Calculated properties

TaB2 (tantalum diboride) (P6/mmm, No. 191), interstitial Ni (Ni_i) diffusion
functional: DFT (r2SCAN)
remark: not checked against measurements; the ideal crystal is unstable in this method; a lower path may be missing
migration barrier within the (001) plane: 3.17 eV
migration barrier in all three dimensions: 3.23 eV
transition-state solution energy of Ni, highest saddle, vs. elemental bulk Ni: 7.32 eV
interstitial migration energy E_m along a path that never takes a substitutional site: 0.33 eV

Si3N4 (trisilicon tetranitride), primary knock-on nitrogen atom, β-Si3N4 structure, on a threefold axis, 3-fold coordinated by Si, 182-atom supercell at 0 K, PKA direction about 3° off a bond axis, pointing toward that neighbour, 3° from the nearest bond direction, 87° from the c axis, impact parameter 0.1 Å with the Si atom 1.7 Å ahead, single trajectory at a PKA energy of 51.4 eV
functional: PBEsol on r2SCAN geometries
remark: not checked against measurements
stored defect energy after relaxation: 5.68 eV

first intermediate in the aqueous cleavage of the Si-N bond of SiF3-N(SiH3)2 (a cluster model of silicon nitride) by acetic acid, 3 further explicit waters, etchant at 1 mol/L, associative path; at this point: adduct
functional: ωB97M-V/SMD//B3LYP-D4
Si-N Wiberg bond order (bond to the leaving group): 0.75
IAO charge on the central Si atom: 1.98 e
IAO partial charge of the leaving nitrogen atom: -1.34 e
bond order (Wiberg) of the new Si–O linkage: 0.57

reaction Rh(C2H4)(Cp)* → Rh(Cp)* + C2H4* on Rh(100)
functional: harmonic transition-state theory on rev-vdW-DF2
remark: this method missed its lab check on barriers; a bond is so stretched that an adsorbate may be little more than its pieces; a pose with a barely broken bond is lower; the barrier may be far too high, as the path may not begin at the reactant's lowest pose
log10 of the forward rate constant in s⁻¹ at 200 °C: 6.0
log10 of the forward rate constant in s⁻¹ at 300 °C: 7.2
log10 of the forward rate constant in s⁻¹ at 400 °C: 8.0

a-SiO2 (4.1 OH/nm²), band of the bend of OH bonded to Si (mixed with the Si-O stretch of OH bonded to Si; motion of the slab's own bonds; one mode per cell) at the reacting site after the step O-H* + SiHCl3 → O-SiHCl2* + HCl, computational cell 1.5 nm² in area
functional: r2SCAN+rVV10
remark: one small patch, and a learned potential made the glass; the product may have lower forms
participation of the named motion in the band: 48 %

pristine (001) facet of m-HfO2, F atom (bonded to B, and to Hf of the surface; F-B 1.45 Å, F-surface Hf 2.29 Å) of intact adsorbed BF3, adsorption density 0.95 nm⁻²
functional: HSE06 ΔSCF on r2SCAN+rVV10 geometries
remark: its lab check passed, but had no case like this; the surface is metastable, as it has a lower form; partly dissociated, with a bond stretched by over 18%; at best metastable, as a reacted form is lower; a bond of the surface opens
binding energy E_b of the fluorine 1s level with respect to the vacuum level of the surface without adsorbates (calibrated to one measured line): 692.15 eV

OH2 substituting for Se in freestanding monolayer 2H-WSe2
functional: r2SCAN+rVV10
stable charge state at midgap Fermi level: 0.00 e

fourth intermediate in the aqueous cleavage of the Hf-N bond of Hf(NH2)3-NHHf(NH2)3 (a cluster model of a nitrogen-rich nitride of Hf) by HF2⁻, 3 further explicit waters, etchant at 1 mol/L, a path on which the metal first binds the new group; at this point: with the bond whole and a new group other than water on the metal
functional: B3LYP-D4/C-PCM
hafnium–nitrogen separation along the bond to the leaving group: 2.309 Å

amorphous Ga-Zn mixed oxide with a molar Ga-to-Zn ratio of 2:1, O atom (bonded to 2 Ga and 1 Zn; 2.57 Å from the defect) at an O vacancy (charge 0; the missing O was bonded to 2 Ga and 2 Zn; nearest metals Zn at 2.1 Å, Ga at 2.2 Å, Ga at 2.2 Å, Zn at 2.3 Å and Ga at 3.5 Å)
functional: DFT (r2SCAN)
remark: such values missed their lab check; a learned potential made the glass
nuclear quadrupole coupling constant C_Q of ¹⁷O: 5.34 MHz
quadrupolar asymmetry parameter η_Q: 0.40

In_4 on ML 1T-SnS2, non-reacted adsorption configuration
functional: r2SCAN+rVV10
remark: this method missed its lab check
ΔE(upright or heaped − flat-lying): 0.30 eV

alpha-tin(II) oxide, complex formed by an In-on-Sn substitution and a vacancy on the O sublattice (In_Sn–V_O), charge -1, atom: O with 3 Sn at 2.17 to 2.19 Å and 1 In at 2.38 Å, 2.4 Å from the defect
functional: PBEsol ΔSCF on r2SCAN geometries
remark: such values missed their lab check
ΔBE(O 1s) vs. defect-free bulk: -0.35 eV

TS(Mo(CH2CHCHCH2)2 + CH3CH2I → Mo(CH2CHCHCH2)2(C2H5)I, gas-phase oxidative addition), triplet channel
functional: ωB97X-D3(BJ)
breaking C–I bond length: 2.32 Å
order of the breaking carbon-iodine bond from Mayer analysis: 0.74
distance between the Mo and C atoms of the bond being made: 2.80 Å
Mayer bond order (MBO) of the Mo–C bond being formed: 0.25
distance between the Mo and I atoms of the bond being made: 2.78 Å
Mayer bond order (MBO) of the Mo–I bond being formed: 0.61

splitting of HCOOH* into HCO* and OH* on the (110) face of molybdenum with preadsorbed oxygen at 10.7 × 10¹⁴ cm⁻², slab area 1.12 × 10⁻¹⁴ cm² per cell
functional: rev-vdW-DF2
remark: this method missed its lab check on clean surfaces' barriers; the layer rearranges into a lower form than its reference; the layer has a lower arrangement that the search missed; the barrier may be far too high, as the path may not begin at the reactant's lowest pose; counts from the reactant's rearranged layer; the top may be too high, as its layer is in a higher form than the reactant's
forward barrier E_a,fwd, referenced to the adsorbed reactant: 0.46 eV

bixbyite In2O3 (Ia-3), F on O's site next to a vacancy of In, on the In site with 6 O neighbours at a mean 2.19 Å, net spin 1 μB at charge -1 and 0 μB at charge -2
functional: DFT (r2SCAN)
remark: one charge is never the lowest (negative U); such values missed their lab check
ΔE_rel at q = -1, initial geometry q = -2: 0.49 eV
Huang–Rhys factor S for relaxation in charge state -1 from the geometry of charge state -2: 15
effective vibrational quantum ħΩ at charge -1 along the generalized coordinate Q between charge states -1 and -2: 22 meV
ΔE_rel at q = -2, initial geometry q = -1: 0.88 eV
Huang–Rhys factor S for relaxation in charge state -2 from the geometry of charge state -1: 25
effective vibrational quantum ħΩ at charge -2 along the generalized coordinate Q between charge states -1 and -2: 30 meV

H/RuAl(110) with Al/Ru termination, H present as an atomic layer, 10.5 H atoms per nm²
functional: BEEF-vdW on rescaled rev-vdW-DF2 geometries
remark: the same calculation in rev-vdW-DF2 missed its lab check on pure metals
mean E_ads per H vs. ½ H2(g), negative = exothermic: -0.48 eV

clean GaAs(110) under −1.5% biaxial strain, reaction PH3(g) → PH2* + H* (dissociative adsorption; PH2 goes to the Ga atom and H to the As atom) at two bonded surface atoms (bare Ga and bare As), slab model with a 1.31 nm² lateral cell
functional: r2SCAN+rVV10
remark: not checked against measurements
energy of adsorption before reaction, with negative values for bound states: -0.81 eV
energy of the product relative to the separated reactants: -0.51 eV

amorphous oxide with a metal composition of In:Ga:Zn = 4:1:1, O atom (neighbours Ga at 1.85 Å (which has 4 O), In at 2.06 Å (5 O), In at 2.14 Å (5 O); 2.33 Å from the defect) at an O vacancy (charge +2; the missing O was bonded to 2 In and 1 Ga; nearest metals In at 2.5 Å, Ga at 2.6 Å, In at 2.6 Å, In at 3.2 Å and In at 3.5 Å)
functional: r2SCAN with half a core hole
remark: such values missed their lab check; a learned potential made the glass
O K-edge NEXAFS onset shift referenced to the same atom without the defect: 0.08 eV
shift of the intensity-weighted mean energy of the O K-edge absorption vs. the same atom with the defect absent: -0.35 eV

amorphous In-Ga mixed oxide with a molar In-to-Ga ratio of 3:1, metal atom (of those within 4 Å) whose 1s level changes most at an O vacancy (charge +2)
functional: LAK on r2SCAN geometries
remark: such values missed their lab check, which had only other elements; a learned potential made the glass; some sites aren't minima in HSE06; some sites include a lasting rearrangement of the glass
absolute value of C_Q(¹¹⁵In), averaged over the 5 sites with 6-fold oxygen coordination: 184 MHz

Al8SbAs7 (F-43m, No. 216), Zn-on-Al substitution (Zn_Al), ordered-alloy host, Wyckoff position 16e, coordinated by 3 As and 1 Sb (mean bond length 2.49 Å)
functional: r2SCAN with HSE06 band edges
remark: a further charge may be stable; this method missed its lab check
maximum stable charge state: 0.00 e
lowest stable charge state: -1 e

GeSe2 in the amorphous state, one He atom, at one supercell's bottleneck, with a closest He–Se contact of 2.82 Å and its centre 2.46 Å from the nearest atom of the empty host
functional: r2SCAN on r2SCAN+rVV10 geometries
remark: not checked against measurements; a learned potential made the glass
E_a for permeation (highest transition state on the easiest route through the glass vs. the free gas): 0.27 eV
E_a for diffusion (highest transition state on the easiest route through the glass vs. the most stable site): 0.27 eV

Ga2O3 in the amorphous state, O atom (bonded to 3 Ga; 2.96 Å from the defect) at interstitial H (charge -1; as a hydroxyl; nearest metals Ga at 2.3 Å, Ga at 2.5 Å, Ga at 2.7 Å, Ga at 2.8 Å and Ga at 3.0 Å)
functional: DFT (r2SCAN)
remark: not checked against measurements; a learned potential made the glass; metals trap two of the electrons; includes a lasting rearrangement of the glass; without the cell's charged background, about 0.2 eV higher per unit of positive charge; with the core hole its sign may differ
initial-state O 1s binding energy relative to the average for oxygen in the defect-free film: -0.11 eV
O 1s binding energy shift without final-state effects, relative to the same atom in the absence of the defect: -0.20 eV

reaction HfH(cyclo[CCHCHCHCH])(NH)* → HfH(cyclo[CCHCHCHCH])* + NH* on Hf/N-terminated HfN(100)
functional: optB88-vdW//rev-vdW-DF2
remark: this method puts whole depositions too far uphill
ΔE of reaction with adsorbates at infinite separation: 1.93 eV

second transition state in the aqueous cleavage of the Ge-O bond of Ge(OH)3-OSiH3 (a cluster model of SiGe's oxide) by water, 2 further explicit waters, in pure water, associative path; at this point: 2 H transfers
functional: ωB97M-V/SMD//B3LYP-D4
Ge-O Wiberg bond order (bond to the leaving group): 0.56
IAO charge on the central Ge atom: 1.72 e
IAO partial charge of the leaving oxygen atom: -1.02 e

adsorbed TiI4 on the Si-terminated (111) surface of C54-phase TiSi2 at a CH3 precoverage of 8.8 nm⁻², slab area 1.36 × 10⁻¹⁴ cm² per cell
functional: rev-vdW-DF2
remark: the surface itself rearranges; may include a further rebuilding of the surface
q_Bader(ads): -0.23 e
adsorption-induced work function change: 0.88 eV
ω_max of the adsorbate (harmonic): 313 1/cm